First-principles data

[r2SCAN+rVV10//rev-vdW-DF2] reaction WOF4* + Si* → WOF3* + SiF* on Si-terminated tetragonal WSi2(112) precovered with 12.9 O per nm², 1.24 nm² cell (remark: the same calculation in rev-vdW-DF2 missed its lab check on clean surfaces' barriers; the surface itself rearranges; it may split as it lands; the layer rearranges into a higher form than its reference, and a lower one may exist; the barrier may be too high, as the path starts above the reactants' lowest state; may include a further rebuilding of the surface): activation barrier from the separately adsorbed reactants = 2.76 eV
[r²SCAN] molybdenum (Mo) [Im-3m, no. 229], ordered alloy formed by replacing 1 out of every 16 Mo atoms with Ir, neutral Mo15Ir cell of symmetry Pm-3m, in tension along [100], other stresses relaxed: distance between the Mo-Mo neighbours that the load stretches most (at 11.2% tensile strain) = 3.582 Å, distance between the Mo-Mo neighbours that the load stretches most (at 12.5% tensile strain) = 3.632 Å, distance between the Mo-Mo neighbours that the load stretches most (at 13.8% tensile strain) = 3.682 Å, distance between the Mo-Mo neighbours that the load stretches most (at 15% tensile strain) = 3.709 Å
[PBEsol ΔSCF on r2SCAN+rVV10 geometries] fluorinated wurtzite-phase ZnO(10-10) carrying 11.9 F/nm², Cl atom (bonded to 2 Zn of the surface) of reacted HCl (split into Cl (on Zn) and H (on O)), coverage 0.75 per nm² (remark: not checked against measurements; the surface is metastable, as it has a lower form; other products may be lower): core-level Cl 2p3/2 binding-energy shift (relative to Cl bonded to H in gaseous HCl) = -1.75 eV
[LAK on r2SCAN geometries] InGaZnO4 with an amorphous structure, O atom (bonded to 1 In, 2 Ga and 1 Zn; 2.49 Å from the defect) at an O vacancy with one H 4.1 Å away (charge -1; as H on metal; the missing O was bonded to 2 Ga and 1 Zn; the metals nearest to the vacant site are In at 2.0 Å, In at 2.1 Å, In at 2.4 Å, Ga at 2.8 Å and Ga at 3.5 Å) (remark: such values missed their lab check; a learned potential made the glass; it may ionize in a larger cell; metals trap two of the electrons, and in HSE06 such forms are almost never as stable as charge +1): quadrupole coupling C_Q of ¹⁷O = 1.54 MHz
[LAK on r2SCAN geometries] amorphous Ga-Zn-O with Ga:Zn = 5:1, Ga atom (bonded to 5 O; 3.08 Å from the defect) at interstitial H (charge -1; as H on metal; nearest metals Zn at 1.7 Å, Ga at 1.7 Å, Zn at 2.8 Å, Ga at 3.1 Å and Ga at 3.1 Å) (remark: such values missed their lab check; a learned potential made the glass; usually not the lowest form at this charge): quadrupole coupling C_Q of ⁷¹Ga = -17.9 MHz
[optB86b-vdW on r2SCAN geometries] tungsten monocarbide (WC) [P-6m2, no. 187], vacancy-mediated migration of Ti, on W's site, paired with a vacancy of W (remark: not checked against measurements; may not be converged with the cell's size): solute-vacancy binding energy (positive if they attract) = 0.38 eV
[r²SCAN] amorphous In-Ga oxide (In:Ga = 2:1), 14 O atoms (those within 4 Å of the defect) at an O vacancy holding one H (charge -1; as H on metal; the missing O was bonded to 2 In and 2 Ga; nearest metals In at 1.9 Å, Ga at 2.1 Å, In at 2.2 Å, Ga at 2.3 Å and Ga at 3.4 Å) (remark: not checked against measurements; a learned potential made the glass; it may ionize in a larger cell; metals trap two of the electrons, and in HSE06 such forms are almost never as stable as charge +1; includes a lasting rearrangement of the glass; without the cell's charged background, about 0.2 eV higher per unit of positive charge): mean initial-state O 1s binding-energy shift (relative to the same atoms without the defect) = -0.03 eV
[ωB97M-V//ωB97X-D3(BJ)] the gas-phase dissociation NbCl5(NCMe)⁺ → NbCl5⁺ + MeCN, NCMe: acetonitrile (remark: not checked against measurements): dissociation energy at 0 K = 1.62 eV
[r2SCAN+rVV10] amorphous-phase La2Si2O7, reaction La-O + NH3 → La-NH2 + H-O of one molecule with one La-O bond, at one 2.16 Å bond picked for a low transition state and for a low product, with the attacked La bonded to 6 O, and the leaving O to 3 La at angles of 127° and 138° to the bond, with the molecule beside it, before it reacts (remark: a learned potential made the glass): Bader charge of the attacked La = 2.18 e, Bader charge of the leaving O = -1.31 e, Bader charge of the molecule's N = -1.31 e, Bader charge of the transferred H = 0.45 e
[HISS] ferroelectric orthorhombic hafnium dioxide, N incorporated on the O sublattice (N_O), on the O site with 4 Hf neighbours at a mean 2.18 Å, net spin 0 μB at charge +5 and 1 μB at charge +4, in a metastable form at charge +5 (remark: it has rearranged away from the named sites; one charge is never the lowest (negative U); an unsure charge correction; a lower structure may be missing; such values missed their lab check): vertical emission energy if radiative (electron capture at charge +5) = 4.85 eV, vertical photoionization energy (hole release from charge +5) = 2.12 eV
[optB88-vdW on rev-vdW-DF2 geometries] bare NiAl(110), ordered monolayer of the phosphonic acid C4H11O3P (R-PO(OH)2 → RPO3* + H2, R = butyl), 4.33 molecules per nm², 1 per cell (remark: this kind of calculation missed its lab check; such changes were mostly too negative; noisy by about 0.05 eV): change in work function on coating = -2.02 eV
[r2SCAN molecular dynamics] tungsten disulphide (WS2), knocked-on tungsten atom, 2H polytype, bonded to 6 S, 150-atom cell at 0 K, at r2SCAN+rVV10's lattice, kicked about 3° off [-1010], 38° from pointing at a bonded neighbour, on a line that passes 1.5 Å from the S atom 1.9 Å ahead, one trajectory after a recoil of 32.6 eV: number of vacant S sites left = 0.00, number of vacant W sites left = 1, number of atoms left out of place (interstitial, shifted or on another element's site) = 1, number of atoms that took a like atom's site = 0.00, final distance of the struck atom from its site = 4.2 Å